Simulation summary

Crystal & System & Functional & Remark & Bader charge of the reacting Ti atom at the transition state [e] & Bader charge of the reacting P atom at the transition state [e] & Bader charge of the reacting O atom at the transition state [e] \\
\hline
bare TiN(100) & reaction 2 PC6H6O3* → PC6H6O2* + PC6H5O3* + HO* at a full inhibitor layer of phenylphosphonic acid (bound by PhPO3H2 → PC6H6O3* + ½ H2; 4.5 per nm²), 1.78 nm² cell & r2SCAN+rVV10 & other bonds change too & 2.05 & 1.99 & -1.07 \\